gaseous Ge(OMe), name: methoxogermanium | binary-encounter-Bethe (BEB) theory on G0W0 levels//ωB97X-D3(BJ) (remark: not checked against measurements) | total electron-impact ionization cross section at 50 eV 8.52 Å² | total electron-impact ionization cross section at 70 eV 8.78 Å² | total electron-impact ionization cross section at 100 eV 8.38 Å² | total electron-impact ionization cross section at 200 eV 6.52 Å² | total electron-impact ionization cross section at 500 eV 3.78 Å² | total electron-impact ionization cross section at 1000 eV 2.28 Å²